Simulation summary

Sr2Na2AsPO8 in Amm2 | PBEsol (remark: without LO-TO splitting) | highest Γ-point phonon frequency 1047 cm^-1
CuAgZnGeS4 in I-4 | HISS (remark: without LO-TO splitting) | highest Γ-point phonon frequency 399 cm^-1
Al₂CaCd₂Se₆ in P1, lattice fixed to that of CaMg₂Al₂Se₆ | PBEsol (remark: without LO-TO splitting) | highest Γ-point phonon frequency 382 cm^-1
FRbSnTe₂ in P2₁/m | PBEsol (remark: without LO-TO splitting) | highest Γ-point phonon frequency 329 cm^-1
RhSnSr in P4/nmm | SevenNet-l3i5 (machine-learned potential) (remark: without LO-TO splitting) | highest Γ-point phonon frequency 166 cm^-1
Co4FeNi3 in Im-3m | SevenNet-l3i5 (machine-learned potential) (remark: without LO-TO splitting) | highest Γ-point phonon frequency 295 cm^-1
AuBaSiZn₂ in I4mm | PET-OMat-S (machine-learned potential) (remark: without LO-TO splitting) | highest Γ-point phonon frequency 237 cm^-1
AlNbO4 in I-4m2 | r2SCAN (remark: without LO-TO splitting) | highest Γ-point phonon frequency 711 cm^-1
Ag₂Cl₆Zr in R-3, -2% (0001) biaxial strain | PET-MAD-S 1.6+D3(BJ) (machine-learned potential) (remark: without LO-TO splitting) | highest Γ-point phonon frequency 326 cm^-1
AsMnSr in P4/nmm | rVV10 (remark: not the ground state; without LO-TO splitting) | highest Γ-point phonon frequency 259 cm^-1
BiSAt in P21/m, +3% uniaxial strain along [100] | rVV10 (remark: without LO-TO splitting) | highest Γ-point phonon frequency 233 cm^-1
Br₂CdCl₂K₂ in I4/mmm | r2SCAN (remark: without LO-TO splitting) | highest Γ-point phonon frequency 259 cm^-1